DFT results

CoAl4 [I4/m], +1.6% uniaxial strain along [001] / EAM (force field) / volume: 15.5 Å³ per atom
Mo$_3$TiN$_4$ [P$\bar{6}$m2] / PET-MAD-S 1.6 (machine-learned potential) (remark: without LO-TO splitting) / highest zone-center phonon frequency: 618 cm⁻¹
Sn2ZrTiO6 [Amm2] / WC (remark: doubtful: it relaxed to a cell whose proportions differ from the given one's by over 8%) / formation energy: -2.50 eV per atom
Zr$_2$N$_2$O [I4/mmm], under 3 GPa / DFT (LDA) / volume: 16.9 Å³ per atom